crystal & symmetry & system & measured & theory & remark & calculated band gap [eV] \\
\hline
trigonal Hf₄Se₄Te₃S & P3m1 & 2D form, thickness of 2 layers & - & optB88-vdW & - & 0.0 \\
tetragonal AuZr₂(001) surface & I4/mmm & thickness t = 22.8 Å & - & DFT-LDA & - & 0.0 \\
sinoite (disilicon dinitride oxide) & - & - & - & B3LYP+D3(BJ) & - & 6.8 \\
hexagonal TaAl(112̄0) surface & P6̄m2 & thickness t = 7.3 Å & bulk TaAl (phase not stated): band gap 0 eV (metallic, no gap) & DFT (PBE) & - & 0.0 \\
monoclinic Ge₂Bi₂SeSTe₃ & Cm & - & - & HSE06@PBE & doubtful: the k-points may have missed a band edge, or a crossing of bands & 0.4 \\
orthorhombic iridium(III) selenide & Pbcn & - & - & DFT (PBE) & doubtful: the gap is so narrow that the bands may be crossed or inverted & 0.1 \\
Lu2AlGaB8 & Amm2 & (010) surface, 13.8 Å film & - & optB86b-vdW & - & 0.0 \\
MnP-type nickel monosilicide(100) surface & Pnma & thickness t = 15.3 Å & bulk NiSi (Pnma): band gap 0 eV (metallic, no gap) & DFT (PBE) & - & 0.0 \\